Q: What does ωB97M-V/SMD//B3LYP-D4 with no outer waters give for the aqueous [MoO(H2PO4)(OH)2(H2O)2] complex (distorted octahedral, doublet, ligand bound by 1 phosphoryl O, protonated at phosphoryl O ×2; ligand, in any protonation state: phosphate)?
A: The spin population at the Mo center is 0.98.